First-principles data

When the {100}-microfaceted close-packed step (A step) on the (111) surface of NiSi₂ (fluorite (C1) lattice, unreconstructed, monolayer-high step) is calculated with r2SCAN+rVV10 on rescaled PBEsol geometries (remark: this method missed its lab check; not converged with the slab's thickness or the k-mesh), the step energy ratio β/β_B (per unit length, B = close-packed step with a triangular microfacet) is 1.97. We ran r2SCAN+rVV10 on rescaled PBEsol geometries on the [010]-oriented step edge on the (100) face of Ni (Fm3̄m) (no reconstruction, monolayer-high) (remark: this method missed its lab check) and found that its step energy ratio β/β_[011] (per unit length) is 1.49 and its step formation energy β per unit length extrapolated to infinite terrace width from 5.2–12.1 Å wide terraces is 109.0 meV/Å.